PBEsol run on (110)-oriented N₅Nb₂TiZr₂ surface (I4mm, No. 107), film thickness 8.8 Å finished: computed VBM–CBM gap = 0.00 eV
HSE06 run on (112̄0)-oriented Ag₂Cu₅ surface (R3̄m, No. 166), film thickness 4.0 Å (remark: doubtful: it includes the strain energy of another functional's geometry) finished: E_surf = 1.15 J/m^2